(21-31) VTi<sub>6</sub>O<sub>12</sub> surface [R-3] by r2SCAN -> surface energy per unit area 1.00 J/m2
(20-1) Al<sub>2</sub>La<sub>4</sub>O<sub>9</sub> surface [P2<sub>1</sub>/c] by r2SCAN -> surface energy per unit area 1.14 J/m2